Crystal & Symmetry & Case & Method & Remark & Result & lab value \\
\hline
rhombohedral NbLiO$_3$ & R3c & at 12 GPa & rMS-RPBEl & - & calculated min. direct gap 4.016 eV & NbLiO3 (R3c) at ambient pressure: smallest direct gap 4.0 eV (single crystal, 298 K, direct transition) \\
PtNb$_5$ & Cmmm & - & r2SCAN meta-GGA & without LO-TO splitting & ω$_{max}$(Γ) 241 1/cm & - \\
ordered ZnS$_{0.6}$Te$_{0.4}$ & C2 & - & MACE-MPA-0 (machine-learned potential) & - & elastic-constant Debye temperature T$_D$ 270.3 K & - \\
KNa2Au3SbAs & R3m & - & SOGGA & - & softest optical mode frequency at q = 0 (negative if unstable) 44.43 1/cm & - \\
Y$_6$N$_3$S$_2$O & C2/m & - & SevenNet-l3i5 (machine-learned potential) & - & isotropic shear modulus μ (Hill approximation) 65.27 GPa; Hill-averaged Young's modulus 168.6 GPa; ν (Hill average) 0.291; longitudinal wave speed c$_L$ in a polycrystal 6.389 km/s; polycrystalline transverse sound velocity 3.467 km/s; elastic-constant Debye temperature T$_D$ 450.5 K & - \\
Bi3SbTe4Br4 & Cm & - & r2SCAN+D3(BJ) & - & cell volume per atom 36 Å3/atom & - \\
HfNbCu & P4/nmm & - & PET-MAD-S 1.6 (machine-learned potential) & - & elastic stiffness coefficient c$_{44}$ 51.79 GPa; ν (Hill average) 0.337; longitudinal wave speed c$_L$ in a polycrystal 4.154 km/s; polycrystalline transverse sound velocity 2.061 km/s; elastic-constant Debye temperature T$_D$ 267.1 K & - \\
Rh$_3$P$_3$I$_5$Cl & P31m & - & rVV10 & - & mixing energy relative to RhPCl$_2$ and RhPI$_2$ in the P3m1 structure 10.38 meV atom⁻¹ & - \\
PtRh$_2$ScB & P4/mmm & - & DFT (PBEsol) & - & softest optical mode frequency at q = 0 (negative if unstable) 88.66 1/cm & - \\
TiAg$_3$NaS$_4$ & P$\bar{4}$3m & - & DFT (PBEsol) & - & hole effective mass (harmonic mean over directions) 0.660 m₀; isotropic shear modulus μ (Hill approximation) 13.25 GPa; Hill-averaged Young's modulus 35.86 GPa; elastic stiffness coefficient c$_{11}$ 69.83 GPa; elastic stiffness coefficient c$_{12}$ 26.09 GPa & - \\
Pt$_2$CsFr$_3$H$_4$ & Amm2 & - & r2SCAN meta-GGA & doubtful & hole effective mass (harmonic mean over directions) 1.250 m₀ & - \\
KNaLi2S2 & P4mm & - & WC & - & calculated band gap 2.7 eV & - \\
cubic HfCs$_2$Br$_6$ & - & - & PBEsol+D3(BJ)-ATM & - & cell volume per atom 32 Å3/atom & - \\
PbSe$_2$ & I4/mcm & biaxially strained by +1.5% in the (001) plane & DFT-LDA & - & cell volume per atom 26 Å3/atom & - \\
w-AlN & - & - & r2SCAN meta-GGA & - & isotropic shear modulus μ (Hill approximation) 133.9 GPa; Hill-averaged Young's modulus 332.0 GPa; elastic stiffness coefficient c$_{11}$ 412.1 GPa; elastic stiffness coefficient c$_{12}$ 139.8 GPa; elastic stiffness coefficient c$_{13}$ 106.1 GPa; elastic stiffness coefficient c$_{33}$ 387.1 GPa & shear modulus 127 GPa (ceramic), Young's modulus 308 GPa (ceramic, 298 K, dense), C11 410 GPa, C12 149 GPa (wurtzite, 298 K), C13 99 GPa, C33 395 GPa (hexagonal, single crystal, 298 K) \\
ZnPtNi2N & P4/mmm & - & HSE06 hybrid DFT & - & calculated band gap 0.0 eV & - \\
GaAl2N3 & P3m1 & -3% uniaxial strain along [0001] & r2SCAN meta-GGA & - & cell volume per atom 11 Å3/atom & - \\
L12 InPt$_3$ & - & - & RPA@r2SCAN & - & enthalpy of formation -0.4 eV per atom & - \\
Ba2TiPdO6 & Fm-3m & - & BEEF-vdW & - & isotropic shear modulus μ (Hill approximation) 85.80 GPa; Hill-averaged Young's modulus 214.3 GPa; elastic stiffness coefficient c$_{11}$ 245.0 GPa; elastic stiffness coefficient c$_{12}$ 90.79 GPa; elastic stiffness coefficient c$_{44}$ 92.13 GPa & - \\
Al$_2$Pt$_3$La & P6/mmm & - & r2SCAN meta-GGA & doubtful & DOS within ~0.4 eV of E$_F$ 0.399 states/eV per atom & - \\
Mg$_2$AsH & R$\bar{3}$m & - & DFT (PBEsol) & - & calculated band gap 0.0 eV & - \\
Ba$_2$N$_2$H & C2/c & biaxially strained by -2% in the (001) plane & r2SCAN meta-GGA & - & softest optical mode frequency at q = 0 (negative if unstable) 69.87 1/cm & - \\
AlGaS$_2$Se & Cm & - & PET-OMAD-S (machine-learned potential) & - & bulk modulus B 31 GPa & - \\
V$_2$LuYO$_8$ & I$\bar{4}$ & - & PET-OMat-S (machine-learned potential) & - & bulk modulus B 144 GPa & - \\